Computed values

Ru₃CuAl₆ in C2, Fe_Cu, substitution level 1/4 by rev-vdW-DF2 (remark: doubtful: it includes the strain energy of another functional's geometry) → substitution energy E_sub -0.77 eV
cubic Mn₂FeGa, (110) facet, d_slab = 4.0 Å by PBEsol+SOC → magnetic moment per atom 1.99 μB/atom
CsNdHgSe₃ in Cmcm, K_Cs, substitution level 1/6 by DFT (r2SCAN) → calculated widest gap in the density of states around E_F 1.296 eV, calculated HOMO-LUMO gap 1.296 eV
In₃SbSe₂ in I4/mmm by HSE12s (remark: doubtful) → density of electronic states g(E) within roughly 0.4 eV on either side of the Fermi level 0.248 states/eV per atom
rock-salt plutonium monoselenide, Hf_Pu, substitution level 1/16 by hybrid DFT (HSE06) → cell spin magnetic moment 82.24 μB, largest atomic spin magnetic moment 5.003 μB
TaW₃S₂Se₆ in P6̄m2 by HSE06+D3(BJ) → E_form -0.78 eV atom⁻¹
Ta₄Ag₇PdCu₄ in I4mm by N12 → volume 15.6 Å³ per atom
Nb₂W₄Mo₃ in P3̄m1, (0001) facet, d_slab = 8.2 Å by SG4 → work function Φ 4.04 eV
Ba₃Sr₃AgZn₂ in P31m, Bᵢ×, supercell of 27 atoms by DFT (r2SCAN) → density of electronic states g(E) within roughly 0.4 eV on either side of the Fermi level 1.052 states/eV per atom
Mg2YPd in Cmcm, (001) surface, 8.2 Å film by DFT-PBEsol → work function Φ 3.20 eV
platinum disulfide (PtS₂) in Fd3̄m, (001) facet, d_slab = 10.0 Å by HISS+SOC (remark: doubtful: it includes the strain energy of another functional's geometry) → surface energy σ 0.99 J/m2
BaIrGe in P213, (001) surface, 6.7 Å film by hybrid DFT (HSE06) (remark: doubtful) → electron affinity 2.61 eV